| Crystal | Space group | Functional | K_0 [GPa] | measured |
|---|---|---|---|---|
| SrRu2C2 | Fddd | DFT-r2SCAN | 194 | - |
| tetragonal Sc5Ir4Si10 | P4/mbm | DFT-r2SCAN | 153 | - |
| rhombohedral Sc2Ag2C | R-3m | DFT-r2SCAN | 92 | - |
| YPtZn | P-62m | DFT-r2SCAN | 112 | - |
| monoclinic CoMn2Te4 | C2/m | DFT-r2SCAN | 57 | - |
| Ti4RuRh3 | P4/mmm | DFT-r2SCAN | 211 | - |
| orthorhombic TiRuRhPt | Pmmm | DFT-r2SCAN | 265 | - |
| rock-salt AgBr | Fm-3m | DFT-r2SCAN | 45 | bulk modulus 40.5 GPa |
| cubic SnP2O7 | Pa-3 | DFT-r2SCAN | 117 | - |
| Ti3Bi | P21/m | DFT-r2SCAN | 101 | - |
| orthorhombic Y2CuAu | Amm2 | DFT-r2SCAN | 80 | - |
| Rb2Mn2(SO4)3 | P213 | r²SCAN+U | 50 | - |